optB88-vdW//rev-vdW-DF2 predicts that the surface reaction SiCl* + H* → HCl* + Si* on the Co/Si-terminated CoSi2(110) surface (remark: not checked against measurements) has a reaction energy with each species adsorbed separately of 1.37 eV.
rev-vdW-DF2//r2SCAN+rVV10 gives the etch step (*Si)SiCl3 + Br(g) → *Si• + SiBrCl3(g) (Br• breaking the last Si-Si back bond; once the site has reacted with 2 Cl2) on Si(100) 2×1 with both atoms of every dimer bearing one Cl (1.18 nm² surface cell) (remark: not checked against measurements; includes the strain of a crowded layer; its electronic state is in doubt; without the halogen atom's spin-orbit coupling) an E(adsorbed products) − E(separated reactants) of -3.94 eV.
optB88-vdW//rev-vdW-DF2 predicts that the reaction Si(CH3)(N(C(CH3)(NCH3))(CH3))* → Me-amd* + SiCH3* on Co(0001) (Me-amd: N,N'-dimethylacetamidinate) (remark: not checked against measurements) has a reaction energy with each species adsorbed separately of -0.09 eV.
r2SCAN+rVV10//rev-vdW-DF2 gives CH3CH2OH* → CH3CH2O* + H* on Rh(111) precovered with 1.3 hfac nm⁻² (1.57 nm² cell, hfac: hexafluoroacetylacetonate) (remark: not checked against measurements; the slab's lower magnetic state isn't used) a reaction energy with each species adsorbed separately of -0.03 eV.
r2SCAN on r2SCAN+rVV10 geometries predicts that the reaction Si-O + H2 → Si-H + H-O of one molecule with one Si-O bond in amorphous Zn2SiO4 network (at a representative 1.6 Å Si–O bond, with the attacked Si coordinated by 4 O, and the leaving O by 1 Si and 2 Zn at 96° and 149° to that bond) (remark: the same calculation in r2SCAN+rVV10 missed its lab check on reaction energies; a learned potential made the glass; other bonds change too; the search is unsure in glasses with a metal; reducing the cations instead may be far more favourable; the attacked bond doesn't fully break) has an energy of reaction from the separated gas molecule and glass, negative when energetically favored of 1.21 eV.
HSE06-D3(BJ)//r2SCAN+rVV10 predicts that the etch step (*N)2SiF2 + HF(g) + HF(g) → (*N)SiF3 + *NH + HF(g) (HF breaking the Si-N back bond, with a second HF as the proton's relay; once the site has reacted with 1 HF) on NH2/NH-terminated a-Si3N4 (4.3 NH2 nm⁻², 4.3 NH nm⁻²) (Si site with initial bond lengths Si-F 1.59, 1.61 Å and Si-N 1.73, 1.75 Å, breaking the 1.73 Å bond, 1.16 nm² cell) (remark: not checked against measurements; one patch of a glass that a learned potential made; one site of one small amorphous model; the surface is metastable, as it has a lower form) has a reaction energy E_rxn (separated reactants to separated products, best of the sites sampled) of -1.26 eV.
rev-vdW-DF2//r2SCAN+rVV10 gives the reaction O-H* + SiH(NMe2)3 → O-SiH(NMe2)2* + HNMe2 (first ligand exchange) on hydroxyl-terminated α-Al2O3(0001), 15.3 bridging OH per nm² (1.37 nm² surface cell) (remark: not checked against measurements) an E_rxn at the most stable site found (separated products vs. separated reactants) of -0.93 eV.
rev-vdW-DF2 predicts that bond scission in SiClF2* yielding SiF2* + Cl* on Si-terminated HfSi(210) (axes chosen so that b < c < a) (remark: not checked against measurements) has a reaction energy with each species adsorbed separately of -0.05 eV.
RPBE//rev-vdW-DF2 predicts that the chlorine abstraction by Al(CH3)2Cl* from ZrCpCl3*, yielding ZrCpCl2* + Al(CH3)2Cl2*, on the Al termination of D0_23-ZrAl3(110) (remark: this method puts whole depositions too far uphill) has a reaction energy with each species adsorbed separately of -0.51 eV.
rev-vdW-DF2 predicts that the elementary step CoCl2* → CoCl* + Cl* on CoSi(100) (Co/Si termination, H precoverage 15.4 nm⁻²) (surface cell area 1.17 nm²) (remark: this method puts whole depositions too far uphill; the program warned about an electronic state) has a reaction energy with each species adsorbed separately of 0.22 eV.
HSE06-D3(BJ)//r2SCAN+rVV10 gives the etch step (*Sb)2(*SbF)GaF → the surface without it + GaF(g) (GaF leaving; once the site has reacted with 1 F2) on bare (110) facet of GaSb (1.58 nm² surface cell) (remark: not checked against measurements) a ΔE_rxn (to separated products) of 2.01 eV and an energy change on desorption of the gaseous product of 1.02 eV.
RPBE//rev-vdW-DF2 gives the dissociation of adsorbed N2O into adsorbed NO and N on CO-precovered Ir(111) (7.8 CO per nm²) (surface cell area 1.03 nm²) (remark: not checked against measurements; the layer rearranges into a higher form than its reference, and a lower one may exist) a reaction energy with each species adsorbed separately of -0.82 eV.
rev-vdW-DF2 predicts that the reaction Si2H6* → SiH3SiH2* + H* on Si-terminated NbSi2(10-12) precovered with 13.7 Si per nm² (1.53 nm² cell) (remark: not checked against measurements; the layer has a lower arrangement that the search missed) has a reaction energy with each species adsorbed separately of -0.90 eV.
r2SCAN+rVV10//rev-vdW-DF2 gives decomposition of SiH2I2* to SiH2I* + I* on Ru/Si-terminated RuSi(110) in the CsCl structure type, preloaded with 7.2 Cl/nm² (surface cell area 0.97 nm²) (remark: not checked against measurements; the layer rearranges into a higher form than its reference, and a lower one may exist; an adsorbed state may be short-lived; the surface itself rearranges) a reaction energy with each species adsorbed separately of -0.47 eV.
RPBE//r2SCAN+rVV10 predicts that the reaction SnH2* → Sn* + H2(g) (elimination from an adsorbed fragment; the group's H leaves with one of its own H atoms) bridging the two atoms of one dimer (Ge and Ge) on otherwise adsorbate-free Ge(001)-(2×1) (2.56 nm² surface cell) (remark: not checked against measurements; the surface rearranged as it relaxed) has a ΔE_rxn (separated products) of -0.35 eV, a ΔE_rxn (adsorbed products, before desorption) of -0.31 eV and a ΔE_des of the gaseous product of -0.05 eV.
HSE06-D3(BJ)//r2SCAN+rVV10 gives the etch step *AsH2 + *AsH → *As + AsH3(g) (AsH3 forming from AsH2 and a neighbouring AsH; once the site has reacted with 3 HCl) on bare GaAs(110) (1.35 nm² cell) (remark: not checked against measurements; other bonds change too; the initial surface may have a lower form) a reaction energy (to the separated products, at the best site found) of 1.02 eV.
PBE0-D3(BJ) on r2SCAN+rVV10 geometries predicts that the reaction Ge-Ge + H2O → Ge-OH + H-Ge of one molecule with one Ge-Ge bond in amorphous GeSe network (cleaving one typical 2.56 Å bond, attacked Ge center with 1 Se and 2 Ge ligands, leaving Ge with 1 Se and 3 Ge, angles to the bond at the leaving atom 98°, 128° and 132°) (remark: the same calculation in r2SCAN+rVV10 missed its lab check on reaction energies; a learned potential made the glass; the attacked bond doesn't fully break; includes a lasting rearrangement of the glass) has an energy of reaction from the separated gas molecule and glass, negative when energetically favored of 0.67 eV.
RPBE//r2SCAN+rVV10 predicts that the reaction H2O(g) → OH* + H* (dissociative adsorption) at two neighbouring top atoms (bare Si and bare Si) on otherwise hydrogen-covered 4H-SiC(0001) (0.98 nm² surface cell) (remark: not checked against measurements; its electronic state is in doubt) has an energy of reaction, from isolated reactants to product of -3.48 eV.
RPBE//rev-vdW-DF2 predicts that SiH2I2* scission to SiHI2* + H* on Si-terminated IrSi (011) (axis convention b < a < c) precovered by 7.6 Si nm⁻² (surface cell area 1.57 nm²) (remark: not checked against measurements) has a reaction energy with each species adsorbed separately of -1.67 eV.
RPBE//rev-vdW-DF2 gives SiHCl3* → SiHCl2* + Cl* on Si-terminated PtSi(011) (b < a < c) with 5.1 F nm⁻² preadsorbed (surface cell area 1.58 nm²) (remark: not checked against measurements; the surface itself rearranges; the layer rearranges into a higher form than its reference, and a lower one may exist) a reaction energy with each species adsorbed separately of 0.84 eV.
r2SCAN+rVV10//rev-vdW-DF2 predicts that the reaction Al(CH3CH(CH2)CH3)3Cl* + Cu* → Al(CH3CH(CH2)CH3)2Cl* + Cu(CH3CH(CH2)CH3)* on Al/Cu-terminated η2-CuAl(001) (axes b < c < a) (remark: this method puts whole depositions too far uphill) has a reaction energy with each species adsorbed separately of -1.04 eV.
ωB97M-V//r2SCAN+rVV10 gives the ligand transfer F* + Si(CH3)4 → CH3* + SiF(CH3)3, which hands CH3 to a top Sn atom (originally bonded to 5 O and 1 F) on fluorinated rutile SnO2(110) (9.3 F/nm²) (1.29 nm² surface cell) (remark: not checked against measurements; sensitive to the slab's thickness) a reaction energy with the surface in its lowest-energy configuration found, separated reactants to separated products of -1.21 eV.
r2SCAN+rVV10//rev-vdW-DF2 predicts that the reaction of Pt(acac)2* with O* to form Pt(CH3C(O)CHC(CH2)O)(acac)* and OH* on the Pt(111) surface (acac: acetylacetonate) (remark: this method puts whole depositions too far uphill) has a reaction energy with each species adsorbed separately of -0.42 eV.
optB88-vdW//rev-vdW-DF2 predicts that CH2C(CH)CH2* → CH2C(CH)CH* + H* on Al/Ru-terminated RuAl(110) (remark: not checked against measurements) has a reaction energy with each species adsorbed separately of 0.16 eV.